Simulation summary

r²SCAN on HSE06 geometries gives C on O's site next to Sc on Hf's site in monoclinic HfO2 [P21/c] (charge +1, spin 1, on the O site with 3 Hf at a mean 2.08 Å, about C1 symmetry, nucleus: O with 3 Hf at 2.05 to 2.12 Å, 2.74 Å from the atom with the most spin) (remark: the ground state is unsure; the sign means little, as η is near 1) an eQV_zz/h at the ¹⁷O nucleus of 0.50 MHz.